compound  system  theory  remark  log10 of the net rate per site in s⁻¹, ignoring competing reactions (150 °C)  log10 of the net rate per site in s⁻¹, ignoring competing reactions (250 °C)  log10 of the net rate per site in s⁻¹, ignoring competing reactions (350 °C)
clean Ru(0001) surface  reaction Ru(EtCp)2 → C14H17Ru* + H* (by C-H scission; Ru(EtCp)2 = bis(ethylcyclopentadienyl)ruthenium) at a full inhibitor layer of pivalic acid (bound by tBuCOOH → C5H9O2* + ½ H2; 3.8 per nm²), supercell area 1.57 nm², p_gas = 10 Pa  transition-state theory on r2SCAN+rVV10  not checked against measurements; an unconfirmed saddle; assumes that the H is carried off; the inhibitors move aside, over an unknown barrier; with estimated vibrations  -3.1  -2.9  -2.6